NbY₂Zr [No. 25]
functional: LDA
N(E) within ~0.2 eV of EF: 1.201 states/eV per atom
average Fermi velocity: 2.496 10⁵ m/s